Computed values

Compound, Case, Theory, Remark, Segregation energy from the film's middle (negative if favorable) [eV per Y]
Pca2_1 Hf0.5Zr0.5O2 (001) slab in vacuum (6 cation layers), "polar axis c, Hf and Zr in alternate planes, 1×2 cell, with 2 × (OH⁻ added on the positive face and H⁺ added on the negative face), doped with 2 Y for Hf and 1 O vacancy per 53 Å² cell, dopants in the outermost cation layer at the polarization's negative face", r²SCAN on r²SCAN+rVV10 geometries, the same calculation in r2SCAN+rVV10 missed its lab check; the doped film is only metastable with the dopants in the middle; includes a lasting rearrangement of the host with the dopants in the middle, -0.366
vacuum-separated HfO2 (101) slab containing 6 cation planes and constructed from the tetragonal structure (space group P42/nmc), "indexed on a 3.6 × 3.6 × 5.2 Å cell, bare, doped with 1 Y for Hf and 1 interstitial H per 45 Å² cell, dopants in the outermost cation layer", r²SCAN on r²SCAN+rVV10 geometries, the same calculation in r2SCAN+rVV10 missed its lab check; the doped film is only metastable; the doped film is only metastable with the dopants in the middle, -2.300
Pca2_1 ZrO2 (100) slab in vacuum (6 cation layers), "c as the polar axis, adsorbate-free 1×2 supercell of area 51 Å² containing 2 Y_Zr and 1 V_O, dopants in the second cation layer from the surface", one-shot HSE06 on r²SCAN+rVV10 orbitals and geometries, the same calculation in r2SCAN+rVV10 missed its lab check; the doped film is only metastable; the doped film is only metastable with the dopants in the middle, -0.103